amorphous Al$_2$O$_3$ with a surface fluorine density of 7.2 nm⁻², surface Al atom (bonded to F and 3 O; 1.6 Å below the adsorbate-free surface's top heavy atom) beside intact adsorbed ClF3, adsorbed at a surface density of 0.90 × 10¹⁴ per cm² by r2SCAN on r2SCAN+rVV10 geometries (remark: one small patch, and a learned potential made the glass; the surface is metastable, as it has a lower form; partly dissociated, with a bond stretched by over 18%; a bond of the surface opens) -> ground-state partial charge on Al from Bader analysis 2.49 e, Bader charge of Al with the core hole (hole charge included) 2.96 e
AlN(10$\bar{1}$0) with coadsorbed NH$_2$ and H, one on each first-layer Al and N atom, respectively, Al atom (in C2H7AlN; bonded to N and C, and to 2 N of the surface) of the adsorbed product of the step N-AlEt2* + NH3 → N-AlEt(NH2)* + C2H6 (earlier: AlEt3 monomer binds at N-H and loses Et as C2H6), adsorbed at a surface density of 1.08 × 10¹⁴ per cm² by r2SCAN on r2SCAN+rVV10 geometries (remark: the product may have lower forms) -> ground-state partial charge on Al from Bader analysis 2.37 e, Bader charge of Al with the core hole (hole charge included) 2.58 e, increase in the adsorbate's Bader electron population with the core hole (an overestimate of the charge transfer) 0.38